Computed values

formula, theory, remark, energy change for site exchange with a surface atom [eV]
a single Ni adatom on Cu(110) under 1.5% of biaxial tension, r2SCAN+rVV10, "the adatom is metastable, as it's lower once it enters or rearranges the surface", -0.185